a learned potential, quasi-harmonic to first order, on a structure that the potential relaxed and DFT didn't run on orthorhombic LiScSiO4 (Pnma, orthorhombic) finished: αL (directional avg., 300 K, ML potential) = 10.1 ppm/°C, mean linear thermal expansion coefficient from 300 to 1000 K predicted by a machine-learning potential = 12.0 ppm/°C, Grüneisen γ (300 K, ML potential) = 1.296, thermal pressure coefficient αK_T at 300 K (MLIP) = 3.44 MPa/K, linear thermal expansion coefficient along the a axis at 300 K from a machine-learning potential = 9.5 ppm/°C, coefficient of thermal expansion in the b direction at 300 K calculated with a machine learning interatomic potential = 9.1 ppm/°C
a learned potential, quasi-harmonic to first order, on a structure that the potential relaxed and DFT didn't run on Cu2Sb-type MnAlGe finished: αL (directional avg., 300 K, ML potential) = 11.5 ppm/°C, mean linear thermal expansion coefficient from 300 to 1000 K predicted by a machine-learning potential = 12.3 ppm/°C, Grüneisen γ (300 K, ML potential) = 1.51, thermal pressure coefficient αK_T at 300 K (MLIP) = 3.80 MPa/K, linear thermal expansion coefficient along the a axis at 300 K from a machine-learning potential = 12.3 ppm/°C, coefficient of thermal expansion in the b direction at 300 K calculated with a machine learning interatomic potential = 12.3 ppm/°C
a learned potential, quasi-harmonic to first order, on a structure that the potential relaxed and DFT didn't run on orthorhombic Tb2Rh4Ga3 (Cmce, orthorhombic) finished: αL (directional avg., 300 K, ML potential) = 10.0 ppm/°C, mean linear thermal expansion coefficient from 300 to 1000 K predicted by a machine-learning potential = 10.4 ppm/°C, Grüneisen γ (300 K, ML potential) = 1.84, thermal pressure coefficient αK_T at 300 K (MLIP) = 4.32 MPa/K, linear thermal expansion coefficient along the a axis at 300 K from a machine-learning potential = 14.9 ppm/°C, coefficient of thermal expansion in the b direction at 300 K calculated with a machine learning interatomic potential = 11.3 ppm/°C
a learned potential, quasi-harmonic to first order, on a structure that the potential relaxed and DFT didn't run on tetragonal CaNiN (P4_2/mmc, tetragonal) finished: αL (directional avg., 300 K, ML potential) = 7.8 ppm/°C, mean linear thermal expansion coefficient from 300 to 1000 K predicted by a machine-learning potential = 9.1 ppm/°C, Grüneisen γ (300 K, ML potential) = 1.06, thermal pressure coefficient αK_T at 300 K (MLIP) = 2.40 MPa/K, linear thermal expansion coefficient along the a axis at 300 K from a machine-learning potential = 4.6 ppm/°C, coefficient of thermal expansion in the b direction at 300 K calculated with a machine learning interatomic potential = 4.6 ppm/°C